Computed values

| formula | symmetry | method | result | observed |
|---|---|---|---|---|
| Li2AgB | P-3m1 | r²SCAN | mass density 3.95 g/cm³; E_compound − E_competing phases 71 meV/atom; atomisation energy per atom 3.19 eV per atom; DOS(E_F) 0.23 per eV per atom | - |
| zinc-blende GaP | F-43m | r2SCAN+rVV10 | mass density 4.16 g/cm³; E_compound − E_competing phases -438 meV/atom; atomisation energy per atom 3.80 eV per atom | density 4.13 g/cm³ (theoretical density), cohesive energy 711 kJ/mol, or 3.68 eV per atom |
| Y2SiI | P-3m1 | r²SCAN | mass density 4.70 g/cm³; E_compound − E_competing phases 154 meV/atom; atomisation energy per atom 4.50 eV per atom; DOS(E_F) 0.55 per eV per atom | - |
| NaIr2As2 | I4/mmm | r2SCAN+rVV10 | mass density 9.54 g/cm³; atomisation energy per atom 4.88 eV per atom; DOS(E_F) 0.259 per eV per atom | - |
| bismuth selenobromide | Pmmn | r2SCAN+rVV10 | mass density 6.37 g/cm³; atomisation energy per atom 2.83 eV per atom | BiSeBr (Pnma): density 6.94 g/cm³ (298 K, X-ray) |
| RbNaNb2O6 | Amm2 | r²SCAN | mass density 4.93 g/cm³; E_compound − E_competing phases 30 meV/atom; atomisation energy per atom 5.88 eV per atom | - |
| SrMgPF | P4/nmm | r²SCAN | mass density 3.39 g/cm³; E_compound − E_competing phases 22 meV/atom; atomisation energy per atom 4.23 eV per atom | - |
| OsP3 | P21/c | r²SCAN | mass density 7.66 g/cm³; E_compound − E_competing phases 53 meV/atom; atomisation energy per atom 5.05 eV per atom | - |
| In3NbMo2S6 | P-62m | vdW-DF3-opt2 | mass density 5.51 g/cm³; E_compound − E_competing phases -14 meV/atom; DOS(E_F) 0.25 per eV per atom | - |
| LiThCuP2 | P3m1 | r²SCAN | mass density 6.38 g/cm³; atomisation energy per atom 4.67 eV per atom | - |
| Bi2TeF4 | R-3m | r²SCAN | mass density 8.71 g/cm³; E_compound − E_competing phases 136 meV/atom; atomisation energy per atom 3.40 eV per atom | - |
| skippenite (Bi2TeSe2) | R-3m | r2SCAN+rVV10 | mass density 7.55 g/cm³; E_compound − E_competing phases 41 meV/atom; atomisation energy per atom 2.95 eV per atom | density 7.94 g/cm³ (skippenite, calculated from X-ray cell) |
| Cs2LiBiO4 | Cmc21 | r²SCAN | mass density 5.31 g/cm³; E_compound − E_competing phases 28 meV/atom; atomisation energy per atom 3.53 eV per atom | - |
| HfPdGe | P-62m | r²SCAN | mass density 11.75 g/cm³; E_compound − E_competing phases 37 meV/atom; atomisation energy per atom 5.60 eV per atom; DOS(E_F) 0.25 per eV per atom | - |
| BaYIO6 | P312 | r²SCAN | mass density 4.91 g/cm³; E_compound − E_competing phases 28 meV/atom; atomisation energy per atom 4.79 eV per atom | - |
| Na2AuAs | Cmcm | r²SCAN | mass density 5.84 g/cm³ | - |
| Li6BeO4 | Fd-3m | r²SCAN | mass density 2.17 g/cm³; E_compound − E_competing phases 20 meV/atom; atomisation energy per atom 4.39 eV per atom | - |
| Rh4ZnB3 | Pmmm | r²SCAN | mass density 9.51 g/cm³; E_compound − E_competing phases 47 meV/atom; atomisation energy per atom 5.64 eV per atom; DOS(E_F) 0.27 per eV per atom | - |
| HgScGaI6 | P312 | r2SCAN+rVV10 | mass density 5.25 g/cm³; E_compound − E_competing phases 123 meV/atom; atomisation energy per atom 2.61 eV per atom | - |
| RbSc5Te8 | C2/m | r2SCAN+rVV10 | mass density 5.03 g/cm³; E_compound − E_competing phases -6 meV/atom; atomisation energy per atom 4.46 eV per atom | - |
| HgZn3 | P63/mmc | r²SCAN | mass density 9.56 g/cm³; E_compound − E_competing phases 88 meV/atom; atomisation energy per atom 1.13 eV per atom; DOS(E_F) 0.23 per eV per atom | - |
| LuPd2Sn | Fm-3m | r²SCAN | mass density 11.36 g/cm³; E_compound − E_competing phases -42 meV/atom; atomisation energy per atom 4.84 eV per atom; DOS(E_F) 0.40 per eV per atom | - |
| LiScTe2 | P3m1 | r2SCAN+rVV10 | mass density 4.54 g/cm³; E_compound − E_competing phases 50 meV/atom; atomisation energy per atom 4.06 eV per atom | - |
| MgCd(CO3)2 | P-1 | r²SCAN | mass density 4.11 g/cm³; E_compound − E_competing phases 20 meV/atom; atomisation energy per atom 5.35 eV per atom | - |